First-principles data

We ran r²SCAN on a Zn atom (bonded to 4 O; to 5 O without the defect; 3.45 Å from the defect) at an O vacancy (charge +2; the missing O was bonded to 1 In, 1 Ga and 1 Zn; nearest metals Zn at 2.3 Å, Zn at 2.8 Å, Ga at 3.0 Å, Ga at 3.0 Å and In at 3.2 Å) in amorphous InGaZnO4 (cooled at 3 K/ps) (remark: not checked against measurements; a learned potential made the glass; without the cell's charged background, about 0.2 eV higher per unit of positive charge; with the core hole its sign may differ) and found that its initial-state contribution to the Zn 1s binding energy shift from the average over Zn atoms in the defect-free film is -0.25 eV and its initial-state zinc 1s core-electron binding energy minus that of the same atom without the defect is -0.16 eV.